First-principles data

| Crystal | Symmetry | Method | Effective isotropic shear modulus μ [GPa] | Orientation-averaged Young's modulus [GPa] | Poisson coefficient ν in the isotropic approximation | Single-crystal elastic constant C11 [GPa] | Single-crystal elastic constant C12 [GPa] | Single-crystal elastic constant C13 [GPa] | measured |
|---|---|---|---|---|---|---|---|---|---|
| rock salt rubidium fluoride | #225 | BLYP | 13.0 | 32.9 | 0.265 | 45.5 | 12.2 | 12.2 | shear modulus = 13 GPa (rocksalt), Young's modulus = 33.35 GPa (NaCl structure, polycrystal, 298 K, Voigt-Reuss-Hill average of single-crystal constants, from single-crystal elastic constants), Poisson's ratio = 0.299 (NaCl structure, polycrystal, 298 K, Voigt-Reuss-Hill average of single-crystal constants, from single-crystal elastic constants), C11 = 55.2 GPa (NaCl type, single crystal, 298 K), C12 = 12.5 GPa (rock salt, single crystal) |